DFT results

(101)-oriented α-cristobalite SiO2 with surface concentrations of 2.4 × 10¹⁴ OSi(CH3)3/cm² and 2.4 × 10¹⁴ OH/cm², Cl atom (in BCl2; bonded to B; one of 2 alike) of reacted BCl3 (split into CH3BCl2 (with CH3 from the slab, with no bond to the surface) and Cl (on Si)), surface coverage 0.61 nm⁻² by PBEsol ΔSCF on r2SCAN+rVV10 geometries (remark: its lab check passed, but had no case like this; one of several forms of this termination; other products may be lower) → Cl 2p3/2 BE (vs. E_vac of the adsorbate-free surface, one-point calibration to experiment) 205.05 eV
bare (0001) surface of α-Al2O3, Cl atom (in CH3Cl2Si; bonded to Si) of reacted SiMeCl3 (split into CH3Cl2Si (on Al and O) and Cl (on Al)), surface coverage 0.73 nm⁻² by HSE06 ΔSCF on r2SCAN+rVV10 geometries (remark: its lab check passed, but had no case like this; other products may be lower) → Cl 2p3/2 BE (vs. E_vac of the adsorbate-free surface, one-point calibration to experiment) 204.89 eV
bare Si(100), with buckled dimers (p(2×2)), Cl atom (in Cl5Si2; bonded to Si; Cl-Si 2.09 Å) of reacted Si2Cl6 (split into Cl5Si2 (on Si) and Cl (on Si)), coverage 0.85 per nm² by PBEsol ΔSCF on r2SCAN+rVV10 geometries (remark: its lab check passed, but had no case like this; other products may be lower) → Cl 2p3/2 BE (vs. E_vac of the adsorbate-free surface, one-point calibration to experiment) 205.07 eV
Ir(111) surface with a 1/4 ML (2×2) oxygen overlayer in fcc hollow sites, Cl atom (in Cl3Si; bonded to Si; one of 2 alike) of reacted Si2Cl6 (split into Cl2Si (on Ir and O), Cl3OSi (with O from the slab, on Ir) and Cl (on Ir)), surface coverage 0.98 nm⁻² by RPBE ΔSCF on r2SCAN+rVV10 geometries (remark: its lab check passed, but had no case like this; other products may be lower; a charge-transfer final state, so the main line may lie higher) → Cl 2p3/2 core-level binding energy relative to EF (calibrated against one experimental peak) 200.03 eV
β-Si3N4(10-10) surface with 4.5 NH2 and 4.5 NH groups per nm², Cl atom (bonded to Hf; one of 4 alike) of intact adsorbed HfCl4, surface coverage 0.76 nm⁻² by r2SCAN ΔSCF on r2SCAN+rVV10 geometries (remark: its lab check passed, but had no case like this) → Cl 2p3/2 BE (vs. E_vac of the adsorbate-free surface, one-point calibration to experiment) 202.62 eV
RuAl(110) (clean surface), Cl atom (bonded to Si, and to Ru of the surface; one of 2 alike) of intact adsorbed SiMeCl3, surface coverage 1.00 nm⁻² by PBEsol ΔSCF on r2SCAN+rVV10 geometries (remark: its lab check passed, but had no case like this; at best metastable, as a reacted form is lower) → Cl 2p3/2 core-level binding energy relative to EF (calibrated against one experimental peak) 200.43 eV
Ru(0001) with a quarter monolayer of atomic oxygen adsorbed at hcp hollows in a (2×2) arrangement, Cl atom (in Cl4Mo; bonded to Mo) of reacted MoCl5 (split into Cl4Mo (on Ru) and Cl (on Ru)), surface coverage 0.99 nm⁻² by RPBE ΔSCF on r2SCAN+rVV10 geometries (remark: its lab check passed, but had no case like this; other products may be lower) → Cl 2p3/2 core-level binding energy relative to EF (calibrated against one experimental peak) 197.45 eV
hydroxylated monoclinic HfO2(-111), with 2.3 terminal OH and 2.3 bridging OH per nm², Cl atom (bonded to Si, and to Hf of the surface; Cl-Si 2.26 Å, Cl-surface Hf 2.70 Å) of intact adsorbed SiCl4, coverage 0.76 per nm² by r2SCAN ΔSCF on r2SCAN+rVV10 geometries (remark: its lab check passed, but had no case like this; at best metastable, as a reacted form is lower) → Cl 2p3/2 BE (vs. E_vac of the adsorbate-free surface, one-point calibration to experiment) 204.16 eV
bare a-InGaZnO4, Cl atom (in BCl2; bonded to B) of reacted BCl3 (split into BCl2 (on O and Zn) and Cl (on Ga)), surface coverage 0.86 nm⁻² by r2SCAN ΔSCF on r2SCAN+rVV10 geometries (remark: its lab check passed, but had no case like this; one small patch, and a learned potential made the glass; other products may be lower) → Cl 2p3/2 BE (vs. E_vac of the adsorbate-free surface, one-point calibration to experiment) 205.91 eV
hydroxylated monoclinic ZrO2(-111), with 4.5 bridging OH per nm², Cl atom (in C3H7Cl2Si; bonded to Si, and to Zr of the surface; Cl-Si 2.20 Å, Cl-surface Zr 2.74 Å) of reacted Si(nPr)Cl3 (split into C3H7Cl2Si (on O and Zr) and Cl (on Zr)), coverage 0.75 per nm² by HSE06 ΔSCF on r2SCAN+rVV10 geometries (remark: its lab check passed, but had no case like this; other products may be lower) → Cl 2p3/2 BE (vs. E_vac of the adsorbate-free surface, one-point calibration to experiment) 204.39 eV
bare Mo(110), Cl atom (bonded to Mo, and to 3 Mo of the surface; one of 2 alike) of intact adsorbed MoCl5, coverage 0.89 per nm² by RPBE ΔSCF on r2SCAN+rVV10 geometries (remark: its lab check passed, but had no case like this; may be in another magnetic state; at best metastable, as a reacted form is lower) → Cl 2p3/2 core-level binding energy relative to EF (calibrated against one experimental peak) 199.48 eV
bare, unpassivated NiSi(010) (space group No. 62, Pnma setting, b shortest), Cl atom (bonded to Sn, and to Ni of the surface) of intact adsorbed SnCl4, surface coverage 0.89 nm⁻² by PBEsol ΔSCF on r2SCAN+rVV10 geometries (remark: its lab check passed, but had no case like this; the thin slab distorts; the surface is metastable, as it has a lower form; partly dissociated, with a bond stretched by over 18%; at best metastable, as a reacted form is lower) → Cl 2p3/2 core-level binding energy relative to EF (calibrated against one experimental peak) 198.58 eV